Calculated properties

Within r²SCAN, a Zn atom (bonded to 4 O; to 5 O without the defect; 3.89 Å from the defect) at an O vacancy (charge +2; the missing O was bonded to 1 In, 1 Ga and 1 Zn; nearest metals Zn at 1.7 Å, In at 2.1 Å, Ga at 2.9 Å, Zn at 3.2 Å and Zn at 3.5 Å) in melt-quenched amorphous InGaZnO4 (quench rate 270 K/ps) (remark: such values missed their lab check; a learned potential made the glass; includes a lasting rearrangement of the glass) is found to have a ⁶⁷Zn NQCC (C_Q) of -20.3 MHz and an asymmetry parameter of the nuclear quadrupole interaction of 0.84.
Within PBEsol on HSE06 geometries, N on O's site next to interstitial H in alpha-quartz SiO2 (space group P3221) (charge -1, spin 1/2, about C1 symmetry) (remark: this charge is never the stable one) is found to have a total spin population on the H atoms of 0.24 electrons, a total spin population on the N atoms of 0.07 electrons, a total spin population on the O atoms of 0.39 electrons and a total spin population on the Si atoms of 0.30 electrons.